{"compound": "Rb3LaSb2", "space_group": "Ibam", "method": "HSE06", "theoretical minimum vertical gap between the valence and conduction bands [eV]": 1.52}
{"compound": "Zn(OH)2", "space_group": "P-3m1", "method": "HSE06", "theoretical minimum vertical gap between the valence and conduction bands [eV]": 4.90}
{"compound": "half-Heusler TaCoSn", "space_group": "F-43m", "method": "HSE06", "theoretical minimum vertical gap between the valence and conduction bands [eV]": 1.98}
{"compound": "NiGaF6", "space_group": "P-1", "method": "r²SCANh", "theoretical minimum vertical gap between the valence and conduction bands [eV]": 2.23, "density ρ [g cm⁻³]": 4.60}
{"compound": "Tl2CO3·H2O", "space_group": "C2", "method": "HSE06", "theoretical minimum vertical gap between the valence and conduction bands [eV]": 4.12}
{"compound": "Tl2PtSnSe4", "space_group": "I4/mcm", "method": "HSE06", "theoretical minimum vertical gap between the valence and conduction bands [eV]": 1.53}
{"compound": "Sn2(BF4)ClF2", "space_group": "C2/m", "method": "r²SCAN+rVV10", "theoretical minimum vertical gap between the valence and conduction bands [eV]": 3.70}
{"compound": "CsAg3Se2", "space_group": "C2/m", "method": "HSE06", "theoretical minimum vertical gap between the valence and conduction bands [eV]": 0.98}
{"compound": "RbBiSiS4", "space_group": "P2_1/c", "method": "r²SCAN+rVV10", "theoretical minimum vertical gap between the valence and conduction bands [eV]": 2.37}
{"compound": "Cu2HgS2", "space_group": "C2", "method": "HSE06", "theoretical minimum vertical gap between the valence and conduction bands [eV]": 1.49}
{"compound": "cubic RbMgH3", "method": "HSE06", "theoretical minimum vertical gap between the valence and conduction bands [eV]": 5.46}
{"compound": "BaPt(CN)4", "space_group": "P4/mmm", "method": "HSE06", "theoretical minimum vertical gap between the valence and conduction bands [eV]": 3.63}